First-principles data

Compound  System  Method  Remark  Result
surface reaction Al(CH3)2(ads) + TaCl5(ads) → Al(CH3)2Cl(ads) + TaCl4(ads) on Al-terminated Al3Ta(110)  -  RPBE//rev-vdW-DF2  this method puts whole depositions too far uphill; the program warned about an electronic state  Δ_rE for separately adsorbed species -1.26 eV
β-phase Si3N4(0001) with surface group densities of 6.0 nm⁻² (NH2) and 6.0 nm⁻² (NH)  reaction N-H* + HfBr4 → N-HfBr3* + HBr (first ligand exchange), surface supercell of 1.50 nm²  RPBE//r2SCAN+rVV10  not checked against measurements  overall reaction energy, from separated reactants to separated products 1.04 eV; E(separated products, best site found) − E(separated reactants) 0.62 eV; pre-desorption reaction energy, from separated reactants to adsorbed products 1.13 eV; energy of desorption of the gaseous product -0.09 eV
bare (0001) face of ruthenium  reaction BuNH2 → C4H10N* + H* (by C-H scission; BuNH2 = butylamine), supercell area of 1.01 nm²  optB88-vdW//r2SCAN+rVV10  not checked against measurements  reaction energy to the adsorbed products, relative to the separated reactants -1.63 eV
amorphous Al2O3 with 7.2 OH per nm²  reaction [C2H3O2]* + Mo(C6H6)2 → [C2H3O2]Mo(C6H6)* + C6H6 at a full inhibitor layer of acetic acid (bound by AcOH + OH* → C2H3O2* + H2O; 5.4 per nm²), 1.11 nm² cell  r2SCAN+rVV10  not checked against measurements; a structure isn't fully relaxed; one patch of a glass that a learned potential made; the reference layer relaxed to a lower form; the slab has a lower form  energy of the separated products relative to the separated reactants 1.33 eV